[PET-OMat-S (machine-learned potential)] W₂Ir₃Co₃ (Pm, no. 6): shear modulus (Hill average) = 154.6 GPa, Young's modulus (Hill average) = 395.1 GPa, Poisson's ratio (Hill average) = 0.278, longitudinal speed of sound in a polycrystal = 5.362 km/s, transverse speed of sound in a polycrystal = 2.974 km/s, elastic Debye temperature = 416.1 K
[MACE-MPA-0 (machine-learned potential)] ordered ScZn₂.₅Cd₀.₅ (Amm2, no. 38): shear modulus (Hill average) = 25.42 GPa, Young's modulus (Hill average) = 67.57 GPa, Poisson's ratio (Hill average) = 0.329, longitudinal speed of sound in a polycrystal = 3.982 km/s, transverse speed of sound in a polycrystal = 2.009 km/s, elastic Debye temperature = 258.6 K
[PET-OMat-S (machine-learned potential)] WRu₂Al₆ (Fmmm, no. 69): shear modulus (Hill average) = 71.67 GPa, Young's modulus (Hill average) = 186.0 GPa, Poisson's ratio (Hill average) = 0.298, longitudinal speed of sound in a polycrystal = 5.989 km/s, transverse speed of sound in a polycrystal = 3.214 km/s, elastic Debye temperature = 437.5 K
[HISS] HfAgSi₂ (P4/nmm, no. 129), at the lattice parameters of HfCuSi₂: shear modulus (Hill average) = 108.0 GPa, Young's modulus (Hill average) = 274.3 GPa, elastic constant C11 = 325.8 GPa, elastic constant C12 = 192.4 GPa, elastic constant C13 = 126.9 GPa, elastic constant C33 = 268.6 GPa
[PET-MAD-S 1.6 (machine-learned potential)] Ta2IrAl3 (P63/mmc): shear modulus (Hill average) = 99.12 GPa, Young's modulus (Hill average) = 248.0 GPa, elastic constant C11 = 299.6 GPa, elastic constant C12 = 111.1 GPa, elastic constant C13 = 86.19 GPa, elastic constant C33 = 328.9 GPa
[Stillinger-Weber (force field)] Zn₆Te₅S (I222, no. 23) (remark: doubtful: it relaxed to a cell whose proportions differ from the given one's by over 8%): shear modulus (Hill average) = 17.36 GPa, Young's modulus (Hill average) = 48.76 GPa, Poisson's ratio (Hill average) = 0.404, longitudinal speed of sound in a polycrystal = 4.360 km/s, transverse speed of sound in a polycrystal = 1.748 km/s, elastic Debye temperature = 199.3 K
[PET-OMat-S (machine-learned potential)] V₃WGe₈ (Immm, no. 71): shear modulus (Hill average) = 103.3 GPa, Young's modulus (Hill average) = 248.8 GPa, Poisson's ratio (Hill average) = 0.204, longitudinal speed of sound in a polycrystal = 5.741 km/s, transverse speed of sound in a polycrystal = 3.501 km/s, elastic Debye temperature = 466.1 K
[r²SCAN] K₅AuAs₂ (R-3m, no. 166): shear modulus (Hill average) = 8.53 GPa, Young's modulus (Hill average) = 22.58 GPa, elastic constant C11 = 37.99 GPa, elastic constant C12 = 18.21 GPa, elastic constant C13 = 6.16 GPa
[PET-OMAD-S (machine-learned potential)] PtCuAsO (P4/nmm, no. 129): shear modulus (Hill average) = 21.71 GPa, Young's modulus (Hill average) = 60.20 GPa, elastic constant C11 = 170.1 GPa, elastic constant C12 = 107.3 GPa, elastic constant C13 = 61.20 GPa, elastic constant C33 = 83.23 GPa
[PET-OMat-S (machine-learned potential)] Ni3Tl2Se2 (R-3m): shear modulus (Hill average) = 23.79 GPa, Young's modulus (Hill average) = 61.88 GPa, elastic constant C11 = 91.36 GPa, elastic constant C12 = 50.78 GPa, elastic constant C13 = 34.77 GPa, elastic constant C33 = 60.34 GPa
[EAM (force field)] Ta2Mo3 (I4/mmm): shear modulus (Hill average) = 94.96 GPa, Young's modulus (Hill average) = 250.2 GPa, elastic constant C11 = 339.1 GPa, elastic constant C12 = 172.5 GPa, elastic constant C13 = 170.8 GPa, elastic constant C33 = 349.7 GPa
[MACE-MPA-0 (machine-learned potential)] SmSnO (P4/nmm): shear modulus (Hill average) = 24.04 GPa, Young's modulus (Hill average) = 63.92 GPa, elastic constant C11 = 99.33 GPa, elastic constant C12 = 46.76 GPa, elastic constant C13 = 40.58 GPa, elastic constant C33 = 107.8 GPa
[SevenNet-l3i5 (machine-learned potential)] AgCu (P4/mmm, no. 123): shear modulus (Hill average) = 34.59 GPa, Young's modulus (Hill average) = 94.52 GPa, elastic constant C11 = 168.8 GPa, elastic constant C12 = 80.19 GPa, elastic constant C13 = 106.9 GPa, elastic constant C33 = 136.9 GPa
[SevenNet-0 (machine-learned potential)] MgCrMn₂B₄ (Pmmm, no. 47): shear modulus (Hill average) = 94.18 GPa, Young's modulus (Hill average) = 249.0 GPa, Poisson's ratio (Hill average) = 0.322, longitudinal speed of sound in a polycrystal = 8.155 km/s, transverse speed of sound in a polycrystal = 4.179 km/s, elastic Debye temperature = 674.3 K
[SevenNet-l3i5 (machine-learned potential)] Y3Au2Ag3 (P-62m): shear modulus (Hill average) = 25.41 GPa, Young's modulus (Hill average) = 68.43 GPa, elastic constant C11 = 107.2 GPa, elastic constant C12 = 62.82 GPa, elastic constant C13 = 58.63 GPa, elastic constant C33 = 96.15 GPa
[PET-OMat-S+D3(BJ) (machine-learned potential)] La2CCl2 (P-3m1): shear modulus (Hill average) = 20.22 GPa, Young's modulus (Hill average) = 51.34 GPa, elastic constant C11 = 87.56 GPa, elastic constant C12 = 33.40 GPa, elastic constant C13 = 15.02 GPa, elastic constant C33 = 50.88 GPa
[MACE-MPA-0 (machine-learned potential)] Ta₃Ir₃Cu₄ (P3m1, no. 156): shear modulus (Hill average) = 53.98 GPa, Young's modulus (Hill average) = 147.4 GPa, elastic constant C11 = 288.9 GPa, elastic constant C12 = 191.2 GPa, elastic constant C13 = 98.87 GPa, elastic constant C33 = 296.5 GPa
[r²SCAN] copper niobium sulfide (Cu₃NbS₄) (I-42m, no. 121): shear modulus (Hill average) = 20.77 GPa, Young's modulus (Hill average) = 57.63 GPa, elastic constant C11 = 105.4 GPa, elastic constant C12 = 75.27 GPa, elastic constant C13 = 75.10 GPa
[SevenNet-0 (machine-learned potential)] Cr₃Au (Cmmm, no. 65) (remark: not the ground state; doubtful: the cell is unstable against strain in DFT): shear modulus (Hill average) = 56.57 GPa, Young's modulus (Hill average) = 158.8 GPa, Poisson's ratio (Hill average) = 0.404, longitudinal speed of sound in a polycrystal = 5.601 km/s, transverse speed of sound in a polycrystal = 2.251 km/s, elastic Debye temperature = 321.8 K
[MACE-MPA-0 (machine-learned potential)] simple cubic antimony: shear modulus (Hill average) = 24.23 GPa, Young's modulus (Hill average) = 61.93 GPa, elastic constant C11 = 125.9 GPa, elastic constant C12 = 6.81 GPa, elastic constant C44 = 11.90 GPa, Poisson's ratio (Hill average) = 0.278 [experimental value: Sb (R-3m): Young's modulus 77.9 GPa (as-cast); Sb (rhombohedral, R-3m): Poisson's ratio 0.33 (polycrystal, derived from measured elastic moduli); Sb (trigonal, R-3m): shear modulus 20 GPa]
[SevenNet-l3i5+D3(BJ) (machine-learned potential)] CsCuIrCl6 (P312): shear modulus (Hill average) = 5.49 GPa, Young's modulus (Hill average) = 15.21 GPa, elastic constant C11 = 32.72 GPa, elastic constant C12 = 20.39 GPa, elastic constant C13 = 16.37 GPa, elastic constant C33 = 28.95 GPa
[SevenNet-0 (machine-learned potential)] ScCoZn (Imma): shear modulus (Hill average) = 34.25 GPa, Young's modulus (Hill average) = 92.61 GPa, Poisson's ratio (Hill average) = 0.352, longitudinal speed of sound in a polycrystal = 4.916 km/s, transverse speed of sound in a polycrystal = 2.349 km/s, elastic Debye temperature = 318.2 K
[MACE-MPA-0 (machine-learned potential)] Zn5SeTe4 (I-4): shear modulus (Hill average) = 21.27 GPa, Young's modulus (Hill average) = 55.43 GPa, elastic constant C11 = 70.15 GPa, elastic constant C12 = 32.08 GPa, elastic constant C13 = 38.35 GPa, elastic constant C33 = 63.91 GPa
[MACE-MPA-0 (machine-learned potential)] InSc₂Ni (P4/mmm, no. 123): shear modulus (Hill average) = 39.79 GPa, Young's modulus (Hill average) = 102.3 GPa, elastic constant C11 = 130.0 GPa, elastic constant C12 = 44.15 GPa, elastic constant C13 = 65.37 GPa, elastic constant C33 = 108.5 GPa